DFT results

PdCo6AgIn4 (No. 25) was studied in DFT-PBEsol (remark: doubtful: it includes the strain energy of another functional's geometry), where its ΔEf equals 0.23 eV per atom.
Within MACE-MPA-0 (machine-learned potential), In4GaP3As2 (No. 160) is found to have a cell volume per atom of 26.8 Å³ per atom.